First-principles data

[HSE06 hybrid DFT] hexagonal gallium(III) nitride, Ru_{Ga}: minimum Ru–N interatomic distance in charge state -1 = 2.12 Å, off-centre displacement of the Ru atom at charge -1 = 0.08 Å
[r²SCAN+rVV10] h-BN (P63/mmc), interstitial Ru: minimum Ru–N interatomic distance in charge state +2 = 2.22 Å, minimum Ru–N interatomic distance in charge state +1 = 2.25 Å, minimum Ru–B interatomic distance in charge state 0 = 2.36 Å, minimum Ru–B interatomic distance in charge state -1 = 2.14 Å, minimum Ru–B interatomic distance in charge state -2 = 2.05 Å